Crystal & Symmetry & Case & Method & Calculated minimum direct energy gap [eV] \\
\hline
orthorhombic Sr3BaO3 & Imm2 & (001) plane strained biaxially by +0.5% & PBEsol & 0.251 \\